First-principles data

Q: What does PET-OMat-S (machine-learned potential) give for FeCo6Pt7 [C2/m]?
A: The lowest optical phonon frequency at Γ (imaginary shown as negative) is 59.41 cm^-1.

Task: estimate the PBEsol result for trigonal Al3Pt2 [P-3m1] (under uniaxial strain of +2.4% in the [0001] direction, other dimensions fixed).
Answer: lowest optical phonon frequency at Γ (imaginary shown as negative) 104.5 cm^-1

Task: estimate the SevenNet-l3i5 (machine-learned potential) result for LaNiAl [C2/m].
Answer: lowest optical phonon frequency at Γ (imaginary shown as negative) 74.58 cm^-1

Q: What does rVV10 give for C10H2Cl2O2S2 [P21/c]?
A: The lowest optical phonon frequency at Γ (imaginary shown as negative) is 15.77 cm^-1.

Task: estimate the PET-MAD-S 1.6+D3(BJ) (machine-learned potential) result for In3GaAs3Bi [Cm].
Answer: lowest optical phonon frequency at Γ (imaginary shown as negative) 31.61 cm^-1

Task: estimate the SevenNet-l3i5 (machine-learned potential) result for orthorhombic AsP5Sc8Se2 [Immm].
Answer: lowest optical phonon frequency at Γ (imaginary shown as negative) 103.7 cm^-1

Q: What does SevenNet-l3i5 (machine-learned potential) give for Y2NOCl [P3m1]?
A: The lowest optical phonon frequency at Γ (imaginary shown as negative) is 93.77 cm^-1.

Q: What does SevenNet-0 (machine-learned potential) give for Pd2Cu3Ni2 [R3m]?
A: The lowest optical phonon frequency at Γ (imaginary shown as negative) is 42.35 cm^-1.